First-principles data

Task: estimate the vdW-DF3-opt1 result for I substituting for Se in Cu3SbSe4 [P-43m] (1 in 16) (remark: doubtful: it includes the strain energy of another functional's geometry).
Answer: substitution energy E_sub -0.02 eV

Q: What does PET-MAD-S 1.6 (machine-learned potential) give for a Ru_W center in δ-WN (1 of 18 replaced)?
A: The substitution energy E_sub is 0.64 eV.